DFT results

| crystal | space group | case | theory | remark | result |
|---|---|---|---|---|---|
| quartz (silica) | P3221 | (N_O–Ge_Si) defect complex, charge 0, spin 1/2, about C1 symmetry, nucleus: O with 2 Si at 1.61 Å, 3.13 Å from the atom with the most spin | DFT-HSE06 | - | Fermi contact hyperfine coupling a_iso of ¹⁷O -1.17 MHz; anisotropic ¹⁷O hyperfine coupling constant b (A∥ = a + 2b) -0.71 MHz; electric quadrupole interaction constant eQV_zz/h of O-17 -5.51 MHz; quadrupolar asymmetry parameter ηQ 0.17; ∫(ρ↑ − ρ↓) dV over the atom's Voronoi cell 0.003 electrons; local p-channel spin population (PAW-sphere projection) 0.002 electrons |
| baddeleyite-type hafnium oxide | - | W_Hf defect, charge -2, spin 1, about C1 symmetry, nucleus: O with 3 Hf at 2.06 to 2.13 Å, 2.8 Å from the atom with the most spin | DD-PBE0 on HSE06 geometries | this charge is never the stable one | Fermi contact hyperfine coupling a_iso of ¹⁷O -12.4 MHz; anisotropic ¹⁷O hyperfine coupling constant b (A∥ = a + 2b) -1.26 MHz; electric quadrupole interaction constant eQV_zz/h of O-17 0.94 MHz; ∫(ρ↑ − ρ↓) dV over the atom's Voronoi cell 0.034 electrons |